{"compound": "PbZnSSe", "space_group": "R3m", "method": "PET-MAD-S 1.6 (machine-learned potential)", "remark": "without LO-TO splitting", "highest zone-center phonon [cm⁻¹]": 298}
{"compound": "NbMoSe2Te2", "system": "sheet", "method": "GGA-PBEsol", "formation energy [eV per atom]": -0.49}
{"compound": "diamond (carbon)", "system": "under biaxial strain of -1% in the (001) plane", "experimental value": "unstrained C (diamond, Fd-3m): electron mass 0.386 m_e (single crystal, conductivity, time-resolved cyclotron resonance)", "method": "PBE+D3", "electron effective mass [electron masses]": 0.40}
{"compound": "La2RuAlO6", "space_group": "P4/mmm", "method": "MACE-MPA-0 (machine-learned potential)", "shear modulus (Hill average) [GPa]": 66.18, "Young's modulus (Hill average) [GPa]": 179.4, "elastic constant C11 [GPa]": 329.1, "elastic constant C12 [GPa]": 162.0, "elastic constant C13 [GPa]": 138.2, "elastic constant C33 [GPa]": 331.9}